Simulation summary

Calculations on InO2Rb (R-3m) (element: In) with r2SCAN, with a core hole yield a mean In 3d5/2 binding energy with a core hole of 442.40 eV and a range of the In 3d5/2 binding energies over the sites of 0.00 eV.